First-principles data

solid Cr(C5H4Me)2, crystal of discrete molecules packed in P21/c, 4 f.u. in the primitive cell
functional: rev-vdW-DF2
wavenumber of the lowest-lying optical phonon at the Brillouin zone center: 26 cm-1

solid Nd(C12H22NO2)3 (C12H22NO2 has SMILES CCC(C=C([O-])C(C)(C)C)=NCCOC), crystal of discrete molecules packed in P-1, 2 f.u. in the primitive cell
functional: rev-vdW-DF2
wavenumber of the lowest-lying optical phonon at the Brillouin zone center: 24 cm-1